Computed values

Crystal  Space group  Case  Functional  Remark  Result
AlIrTiMg  F$\bar{4}$3m, #216  -  DFT-PBEsol  -  calculated band gap 0.90 eV
PdTiTe$_{4}$  P$\bar{3}$m1, #164  neutral tellurium-on-palladium antisite defect, supercell size: 24 atoms  r2SCAN+rVV10  -  electronic density of states near the Fermi level (within about 0.4 eV) 0.541 states/eV per atom
ScCs$_{2}$Cl$_{5}$  P4/mmm, #123  magnesium replacing scandium, 1 of 4 replaced  MACE-MPA-0 (machine-learned potential)  -  substitution energy 2.11 eV
Pt2Pd8Sn  P-1  neutral Pt vacancy, 33-atom cell  r2SCAN+SOC  -  electronic density of states near the Fermi level (within about 0.4 eV) 1.075 states/eV per atom
Hf$_{2}$Se$_{3}$  Cc, #9  -  DFT-PBEsol  -  electronic density of states near the Fermi level (within about 0.4 eV) 0.414 states/eV per atom
Hg$_{3}$PbTe$_{4}$  P$\bar{4}$3m, #215  antimony replacing lead, 1 of 4 replaced  DFT-PBEsol  doubtful  substitution energy 0.78 eV
(11$\bar{2}$0) RbGeVCl$_{6}$ surface  P312, #149  film 9.8 angstroms in thickness  DFT-PBEsol  -  total magnetic moment per atom 0.22 μB per atom
AlNaP$_{2}$Se$_{6}$  -  neutral vacancy on the aluminum sublattice in a sheet, supercell size: 40 atoms  TM  -  calculated widest DOS gap near the Fermi level E$_{F}$ 2.071 eV; calculated energy of the lowest unoccupied state relative to the highest occupied state 0.000 eV
Ta2CrCo3  R-3m  Mn substituting for Co, 1 in 12  SevenNet-l3i5 (machine-learned potential)  -  substitution energy -0.08 eV
Cu$_{8}$Ba$_{4}$TeSe$_{7}$  Pm, #6  -  DFT-HSE06  -  calculated band gap 1.69 eV
AlCuPdRh  F$\bar{4}$3m, #216  neutral palladium-on-copper antisite defect, supercell size: 32 atoms  N12  -  electronic density of states near the Fermi level (within about 0.4 eV) 0.428 states/eV per atom
Fe3Co2Pt7Ni2  P4/mmm  -  DFT-r2SCAN  -  B$_{0}$ 224 GPa
Li$_{2}$Pt$_{2}$La$_{4}$In$_{7}$Mg  P1, #1  -  DFT-r2SCAN  -  electronic density of states near the Fermi level (within about 0.4 eV) 0.597 states/eV per atom
Ba6Os2N6O  R-3  -  DFT (LDA)  -  electronic density of states near the Fermi level (within about 0.4 eV) 0.699 states/eV per atom; largest local spin magnetic moment μ$_{spin}$ 0.000 μB
In$_{2}$Au$_{3}$Pd  C2/m, #12  -  HSE12s  -  calculated band gap 0.00 eV
TiRuNiAl  F-43m  neutral Al-on-Ru antisite, 32-atom cell  DFT-r2SCAN  -  electronic density of states near the Fermi level (within about 0.4 eV) 0.646 states/eV per atom
SrGe$_{2}$As$_{2}$  -  sheet  DFT-HSE06  -  IP 4.65 eV
AlMn$_{8}$CrTa$_{2}$  P3m1, #156  neutral vacancy on the manganese sublattice (next to 3 Al, 6 Mn and 3 Ta), 36-atom supercell, referenced to the pure elements  DFT-r2SCAN  doubtful  formation energy 1.89 eV
CdHg2S3  Cc  -  DFT-r2SCAN  -  average distance between S and its 4 nearest neighbours 2.563 Å
CuNi$_{4}$Co  P4/mmm, #123  -  DFT-r2SCAN  -  electronic density of states near the Fermi level (within about 0.2 eV) 1.099 states/eV per atom; DOS spin polarization near E$_{F}$ -74.56 %; G$_{VRH}$ 89.34 GPa; E$_{VRH}$ 234.7 GPa; second-order elastic constant C$_{11}$ 383.4 GPa; second-order elastic constant C$_{12}$ 88.54 GPa
MoNb$_{2}$CN$_{2}$  P3m1, #156  neutral vacancy on the molybdenum sublattice, 24-atom supercell, referenced to the pure elements  DFT-HSE06  doubtful: it includes the strain energy of another functional's geometry  formation energy 6.29 eV
(100) AlNiRuNb surface  I$\bar{4}$m2, #119  film 4.0 angstroms in thickness  DFT-PBEsol  -  specific surface energy 2.40 J/m2
SbSeCl  -  Br substituting for Cl in a sheet, 1 in 12  DFT-HSE06  doubtful  IP 6.31 eV
zirconium pyrovanadate (ZrV$_{2}$O$_{7}$)  Pa$\bar{3}$, #205  -  DFT (LDA)  doubtful: it includes the strain energy of another functional's geometry  enthalpy of formation -2.98 eV/atom
InCoFeZr  F$\bar{4}$3m, #216  -  DFT-r2SCAN  -  a-axis lattice constant 6.217 Å
A15 PdV$_{3}$  -  indium replacing vanadium, 1 of 24 replaced  DFT-HSE06  -  substitution energy 0.19 eV
SnMo$_{2}$WS$_{8}$  P3m1, #156  neutral vacancy on the sulfur sublattice (site 3 of 8), supercell size: 36 atoms  rVV10  doubtful: the cells may differ in a second way, such as a distortion that only some of them made, so their differences needn't come from the stated change  average displacement of first-nearest-neighbor atoms away from the defect site -0.132 Å; greatest distance moved by any host atom 1.877 Å
Pd$_{8}$Mg  I4/mmm, #139  -  DFT-r2SCAN  -  a-axis lattice constant 8.323 Å; lattice parameter c 3.895 Å; crystallographic density D$_{x}$ 10.78 g/cm3; nearest-neighbor distance averaged over all atoms 2.758 Å; min. internuclear distance 2.757 Å
AlFeMnMoV  R3m, #160  neutral vacancy on the manganese sublattice, 35-atom supercell, referenced to the pure elements  DFT-PBEsol  -  formation energy 2.22 eV
PtTeCl$_{2}$  P$\bar{1}$, #2  -  rev-vdW-DF2  -  volume 24.0 Å³ per atom
(100) Pd$_{7}$Sc$_{3}$ surface  C2/m, #12  film 7.0 angstroms in thickness  r2SCAN+SOC  doubtful  electronic density of states near the Fermi level (within about 0.2 eV) 0.496 states/eV per atom
SrCuTiH6  F-43m  neutral Ti-on-Sr antisite, 36-atom cell  DFT-PBEsol  -  electronic density of states near the Fermi level (within about 0.4 eV) 0.317 states/eV per atom; DOS spin polarization near E$_{F}$ 34.93 %; net spin magnetisation per cell 6.019 μB; largest local spin magnetic moment μ$_{spin}$ 1.854 μB